Q: What does transition-state theory on HSE06-D3(BJ)//r2SCAN+rVV10 give for MoO2Cl2 adsorbed on a full inhibitor layer of hexamethyldisilazane (bound by SiMe3(NHSiMe3) + H* → SiC3H9* + SiC3H11N; 2.8 per nm²), less one molecule per cell, on amorphous SiO2 with 4.1 OH per nm² (1.45 nm² cell) (remark: not checked against measurements; one patch of a glass that a learned potential made; the slab has a lower form; with estimated vibrations)?
A: The log10(k_des/s⁻¹) for molecular desorption at 250 °C is 11.4, the log10(k_des/s⁻¹) for molecular desorption at 400 °C is 12.5 and the log10(k_des/s⁻¹) for molecular desorption at 550 °C is 13.2.

Task: estimate the optB88-vdW//rev-vdW-DF2 result for the cyclo-CH2CHCHCHCHCHCHCH adsorption structure on Cu(111) (remark: the same calculation in rev-vdW-DF2 missed its lab check).
Answer: formation energy ΔE_f with respect to gaseous CH4 and H2 8.64 eV

Q: What does HSE06 ΔSCF on r2SCAN+rVV10 geometries give for an O atom (bonded to C, and to Si of the surface; O-C 1.31 Å, O-surface Si 1.83 Å) of intact adsorbed Cr(CO)6 on clean (100) surface of silicon with p(2×2) ordering of buckled dimers (θ = 0.85 nm⁻²) (remark: not checked against measurements; less sure, as electrons probably drifted into a level that the hole pulls down)?
A: The ΔE_B(O 1s) relative to C-bonded O in Cr(CO)6 gas is -2.64 eV.

Task: estimate the LAK on r2SCAN geometries result for a Zn atom (bonded to 4 O; 3.11 Å from the defect) at interstitial H (charge -1; as H on metal; nearest metals Ga at 1.6 Å, Zn at 3.0 Å, In at 3.0 Å, Zn at 3.1 Å and Ga at 3.2 Å) in a-InGaZnO4 (cooling rate 270 K/ps) (remark: such values missed their lab check; a learned potential made the glass; usually not the lowest form at this charge; includes a lasting rearrangement of the glass).
Answer: C_Q (e²qQ/h) of ⁶⁷Zn 33.6 MHz

Q: What does r2SCAN with spin–orbit coupling give for LiPdIn2 [Fm-3m] (remark: not checked against measurements)?
A: The spin-summed Fermi surface area is 24.9 Å⁻², the average carrier speed at the Fermi level is 12.1 ×10⁵ m/s and the electronic density of states at the Fermi energy, N(E_F) is 0.249 states/(eV atom).

Q: What does ωB97X-D3(BJ) give for gaseous MoO(CH3O)F3?
A: The μ_tot is 3.78 D.

Task: estimate the r2SCAN ΔSCF on r2SCAN+rVV10 geometries result for a surface Ni atom (bonded to 3 Si, and to N of the adsorbate; level with the adsorbate-free surface's top heavy atom) beside reacted NO (split into N (on Ni and Si) and O (on Si)) on NiSi(010) (clean surface, Pnma indexing, b = shortest axis) (θ = 0.89 nm⁻²) (remark: its lab check passed, but had no case like this; the thin slab distorts; the surface is metastable, as it has a lower form; its calibration, in a metal, may not carry over; other products may be lower).
Answer: Ni 2p3/2 core-electron binding energy (CEBE) from E_F on a scale anchored to one measured line 852.61 eV

Q: What does r²SCAN give for an O atom (bonded to 3 In and 1 Zn at 2.03 to 2.18 Å) in a-In-Zn-O (cation ratio In:Zn = 5:1) (sample 2, generated by quenching, no defect introduced) (remark: such values missed their lab check; a learned potential made the glass)?
A: The ¹⁷O quadrupole coupling constant (C_Q) is -1.43 MHz and the asymmetry parameter η of the electric field gradient tensor is 0.44.

Q: What does HSE06 give for a P dopant on a Ge site in α-germanium monoselenide [Pnma] (remark: this method missed its lab check)?
A: The highest stable defect charge state is 1 e and the minimum stable charge q_min is -1 e.

Q: What does DD-PBE0 give for oxygen interstitial (O_i) in amorphous In-Ga oxide with In:Ga = 2:1 (peroxide site, bond lengths at q = 0: O–In 2.15 and 2.15 Å on one end, O–Ga 1.93 Å and O–In 2.30 Å on the other) (remark: a learned potential made the glass; not checked against measurements, and a related check on crystals missed; one site in one model)?
A: The (0/2−) transition level below the conduction band is 0.85 eV and the (0/2−) transition level above the valence band is 2.46 eV.

Task: estimate the HSE06-D3(BJ)//r2SCAN+rVV10 result for the reaction [C6H13S]* + MoCl5 → Cl* + [C6H13S]MoCl4 at a full inhibitor layer of hexanethiol (bound by HexSH + OH* → C6H13S* + H2O; 4.5 per nm²), less one molecule per cell, on amorphous Al2O3 film surface with an areal OH density of 7.2/nm² (cell footprint 1.11 nm²) (remark: not checked against measurements; in the adsorbed product the ligand only bridges to the surface; one patch of a glass that a learned potential made; the slab has a lower form).
Answer: ΔE, separated reactants → adsorbed products -1.94 eV

Task: estimate the ωB97M-V without VV10//ωB97X-D3(BJ) result for gaseous Al(SiH3)2 (name: bis(silyl)aluminium) (remark: not checked against measurements).
Answer: static isotropic electronic polarizability α_iso 16.5 Å^3

Q: What does r2SCAN on HSE06 geometries give for a Si–O defect pair (Si(Hf)–O(i)) in monoclinic hafnium dioxide [P21/c] (charge -1, spin 1/2, about C1 symmetry, nucleus: Hf with 7 O at 2.04 to 2.27 Å, 2.14 Å from the atom with the most spin) (remark: this charge is never the stable one; the isotropic part lacks core polarization)?
A: The ¹⁷⁷Hf Fermi contact hyperfine interaction is -8.25 MHz and the ¹⁷⁷Hf dipolar HFC A_dip (A∥ = A_iso + 2A_dip) is -0.53 MHz.

Q: What does r²SCAN give for an O atom (bonded to 3 In; 3.31 Å from the defect) at interstitial H (charge +1; as a hydroxyl; nearest metals In at 2.7 Å, In at 2.7 Å, In at 2.7 Å, In at 2.8 Å and In at 2.9 Å) in amorphous In2O3 (a-In2O3) (remark: not checked against measurements; a learned potential made the glass; without the cell's charged background, about 0.2 eV higher per unit of positive charge; with the core hole its sign may differ)?
A: The initial-state O 1s core-level binding energy shift relative to the O average in the defect-free film is -0.32 eV and the O 1s binding energy shift without final-state effects, relative to the same atom in the absence of the defect is 0.10 eV.

Q: What does harmonic transition-state theory on optB88-vdW//rev-vdW-DF2 give for Ru–ligand bond scission in Ru(CH3C(O)CHC(CH2)O)(acac)* yielding Ru(acac)* + CH3C(O)CHC(CH2)O* on Ru(0001) (acac: acetylacetonate) (remark: the same calculation in rev-vdW-DF2 missed its lab check on barriers; the barrier may be too low, as DFT didn't follow the whole path; DFT didn't follow the whole path; an earlier saddle may be higher)?
A: The log10 of the rate constant of the forward reaction in s⁻¹ at 200 °C is -0.4, the log10 of the rate constant of the forward reaction in s⁻¹ at 300 °C is 2.0, the log10 of the rate constant of the forward reaction in s⁻¹ at 400 °C is 3.7 and the log10 of the reverse rate constant in s⁻¹ at 300 °C, per site at unit coverages is 2.2.

Task: estimate the r²SCAN result for a C interstitial defect in beta-silicon nitride (net spin moment: 1 μB for charge -1, 0 μB for charge -2, metastable defect configuration for charge -2) (remark: one vibration describes it poorly; such values missed their lab check).
Answer: Huang–Rhys S of the final charge state -1 after a vertical transition at the geometry of charge state -2 36, effective vibrational energy ħΩ of the charge -1 state along the -1/-2 configuration coordinate 42 meV, Huang–Rhys S of the final charge state -2 after a vertical transition at the geometry of charge state -1 26, effective vibrational energy ħΩ of the charge -2 state along the -1/-2 configuration coordinate 28 meV, luminescence band width at 0 K for capture of an electron by the defect with charge -1 0.43 eV and emission linewidth at 0 K for hole capture by the -2 charge state 0.52 eV

Task: estimate the r2SCAN on r2SCAN+rVV10 geometries result for the reaction Si-O + HF → Si-F + H-O of one molecule with one Si-O bond in non-crystalline MgSiO3 (averaged over 3 representative bonds) (remark: barely checked against measurements; a learned potential made the glass; probably about 0.2 eV too low, to judge by coupled cluster on molecules; the search is unsure in glasses with a metal; many such bonds gave no path; at some sites the attacked bond doesn't fully break; at some sites a higher saddle may lie on the way).
Answer: ΔE‡ (relative to the separated gas molecule and glass) 1.52 eV

Q: What does scalar-relativistic r2SCAN give for an isolated pair of neutral Mg and Ni atoms (lowest electronic state found)?
A: The E_HOMO at R = 0.15 Å is -3.50 eV, the E_HOMO at R = 0.2 Å is -3.69 eV, the E_HOMO at R = 0.25 Å is -3.57 eV, the E_HOMO at R = 0.3 Å is -5.62 eV, the E_HOMO at R = 0.35 Å is -5.36 eV and the E_HOMO at R = 0.4 Å is -4.97 eV.

Task: estimate the RPBE on rescaled r2SCAN geometries result for RhAl [Pm-3m] (remark: not checked against measurements).
Answer: bulk ballistic conductance per unit area along [110] at 300 K 0.420 ×10¹⁵ S/m²

Q: What does PBE0-D3(BJ)//ωB97X-D3(BJ) give for the gas-phase ion-pair formation e⁻ + GaMe(OSiMe3) → GaMe⁺ + OSiMe3⁻ + e⁻ (remark: not checked against measurements)?
A: The 0 K thermochemical threshold energy is 8.02 eV.

Q: What does r2SCAN-D4/SMD//B3LYP-D4 give for the aqueous cleavage of the Si-O bond of Si(CH3)3-OSi(OH)3 (a cluster model of a silylated oxide or low-k film) by water (helped by acetic acid) (3 more waters included explicitly, 1 mol dm⁻³ etchant, proceeds directly with no adduct) (remark: this method missed its lab check)?
A: The activation free energy at 25 °C (largest rise from the reactants or any earlier minimum) is 86.4 kJ/mol and the log10 of the Eyring rate constant per bond (s⁻¹) at 25 °C and 1 M etchant is -2.3.

Q: What does HSE06 (partly with r2SCAN force constants) + T-matrix and Boltzmann transport give for a Pb dopant on an In site in cubic indium(III) phosphide [F-43m] (1E20 defects/cc, defect charge +1, free-carrier scattering off) (remark: the same calculation in r2SCAN missed its lab check on dopants that give free carriers; the defect's scattering is probably a little low)?
A: The 200 K lattice thermal conductivity is 43.9 W/m·K, the 400 K lattice thermal conductivity is 24.6 W/m·K and the 600 K lattice thermal conductivity is 17.0 W/m·K.

Q: What does harmonic transition-state theory on optB88-vdW//rev-vdW-DF2 give for the reaction Ir(MeCp)(chd)* → Ir(cyclo[CH2CHCHCHCHCH])(MeCp)* + H* on Ir(111) precovered with 5.0 O per nm² (1.61 nm² cell, chd: 1,3-cyclohexadiene) (remark: the same calculation in rev-vdW-DF2 missed its lab check on clean surfaces' barriers; any barrier to entering the layer is left out; may be too fast, as any rise to the separated fragments isn't counted)?
A: The log10 of the probability of reaction per impinging gas molecule at 300 °C, provided the layer does not block it is 0.0.

Task: estimate the r2SCAN+rVV10 result for Si-doped monoclinic Hf0.5Zr0.5O2 (P21/c) with 6.25% of cation sites substituted (coherent with the (111) plane of the polar phase at -3% biaxial strain, in its own most stable orientation, one SQS supercell (Hf15Zr15Si2O64)) (remark: not checked against measurements; the monoclinic phase is strongly distorted).
Answer: average clamped static dielectric constant 21.5, static permittivity normal to the film at fixed strain, with its long axis at about 55° to the film's normal, its twofold axis at about 55° to the film's normal and the normal within its acute angle 19.5, average ion-clamped dielectric constant ε_∞ 4.66, smallest principal component of the clamped static dielectric tensor 15.8, intermediate principal value of the clamped static dielectric tensor 20.7 and largest principal static relative permittivity ε^S 28.1